DFT results

At the hybrid DFT (HSE06) level, the Y_{Hf}–C_{O} pair in monoclinic HfO2 (P21/c) (charge +2, spin 1/2, on the O site with 3 Hf at a mean 2.08 Å, about C1 symmetry, nucleus: Hf with 7 O at 2.09 to 2.20 Å, 2.92 Å from the atom with the most spin) (remark: the isotropic part lacks core polarization) shows an A_iso(¹⁷⁷Hf) of 20.0 MHz and a ¹⁷⁷Hf dipolar HFC A_dip (A∥ = A_iso + 2A_dip) of 2.13 MHz.